Simulation summary

DFT-r2SCAN run on AlGa2B2Sb5 (R3m) finished: lowest optical phonon at the zone centre (negative if imaginary) = 37.79 cm⁻¹
DFT-r2SCAN run on EuLaPo2 (P4/mmm), +0.75% shear strain between [001] and [100] finished: net magnetic moment = 1.76 μB per atom
rVV10 run on B4Se4Cl3F (Amm2) finished: mean electron effective mass = 0.63 electron masses
r2SCAN-L run on Al2PAs (R-3m) finished: density of states within about 0.2 eV of the Fermi level = 0.303 states/eV per atom
MS2 run on CaBa3 (Fm-3m) finished: volume = 57.7 Å³ per atom
DFT-r2SCAN run on cubic MgO2 finished: lowest optical phonon at the zone centre (negative if imaginary) = 227.2 cm⁻¹, mean electronic relative permittivity = 2.849, long-wavelength refractive index (mean over directions) = 1.688, birefringence (extraordinary less ordinary index) = 0.000
DFT-PBEsol run on MgCaK2F6 (Fm-3m) finished: bulk modulus = 62 GPa
DFT-r2SCAN run on K2MgGeSeS3 (Cm) finished: volume = 24.8 Å³ per atom
DFT-r2SCAN run on HfCuBiS4 (Imma) (remark: without LO-TO splitting) finished: highest zone-center phonon frequency = 342 cm⁻¹
GFN1-xTB (tight binding) run on Ga5NP4 (Imm2) finished: elastic Debye temperature = 384.6 K
HSE12s run on Cd3AsClI2 (Pm) finished: transverse speed of sound in a polycrystal = 1.286 km/s, elastic Debye temperature = 130.0 K
DFT-PBEsol run on Cd5Hg3S8 (P3m1) finished: computed smallest direct gap = 0.253 eV
DFT (LDA) run on NiRh2LiC (P4/mmm) finished: computed band gap = 0.00 eV
HISS+SOC run on LaSrS2F (P4/nmm) finished: volume = 24.1 Å³ per atom
DFT-PBEsol run on Pt7Co (Fm-3m) (remark: without LO-TO splitting) finished: highest zone-center phonon frequency = 211 cm⁻¹
DFT-PBEsol run on SnTi2Mg (P4/mmm) finished: bulk modulus = 98 GPa
SOGGA run on SnLa2MgO6 (R-3) finished: lowest optical phonon at the zone centre (negative if imaginary) = -53.75 cm⁻¹
HISS+SOC run on Ir2ZrSc (P4/mmm) finished: volume = 17.1 Å³ per atom
PBEsol+SOC run on AlTa2C MAX phase finished: density of states within about 0.2 eV of the Fermi level = 0.370 states/eV per atom
DFT-r2SCAN run on weberite-type TaLa3O7, -1% uniaxial strain along [100] finished: lowest optical phonon at the zone centre (negative if imaginary) = -32.91 cm⁻¹, mean electronic relative permittivity = 4.474, long-wavelength refractive index (mean over directions) = 2.115
DFT-r2SCAN run on K3RbSeSO6 (P3m1) (remark: doubtful: the cell and its end members may not have kept one structure) finished: energy of mixing from K4SeSO6 and Rb4SeSO6 in the P3m1 structure = 23.69 meV/atom
SCAN0 run on MgInAlO4 (Imma) finished: computed smallest direct gap = 5.431 eV
DFT-r2SCAN run on Ga2GeTe (I-42d), +3% biaxial strain in the (001) plane finished: lowest optical phonon at the zone centre (negative if imaginary) = 62.82 cm⁻¹
MACE-MPA-0 (machine-learned potential) run on TaSi3C4 (R3m) finished: volume = 11.5 Å³ per atom